hybrid DFT (HSE06) predicts that neutral platinum on the molybdenum site in Pt3Mo (space group P4/mmm) (periodic cell with 36 atoms) has a DOS near EF (about ±0.4 eV) of 0.612 states/eV per atom.
r2SCAN+SOC gives zinc replacing magnesium in Pd2PtY3Mg3 (space group P31m) (1 out of 9) (remark: doubtful: it includes the strain energy of another functional's geometry) a ΔE_sub of -0.09 eV.
DFT-PBEsol predicts that phosphorus replacing oxygen (3-fold site) in Mn5O8 (space group R-3m) (1 out of 16) has a DOS near EF (about ±0.4 eV) of 0.384 states/eV per atom, a spin polarisation near the Fermi level of -30.72 %, a total magnetic moment per cell of 32.62 Bohr magnetons and a largest on-site spin moment of 3.835 Bohr magnetons.
In experiments on In2O3 (Ia-3), the ionisation energy is 8.15 eV. DFT-PBEsol gives a (0 1 0)-oriented surface of In2O3 (space group Pbcn) (film 8.3 angstroms in thickness) an ionisation energy of 6.40 eV.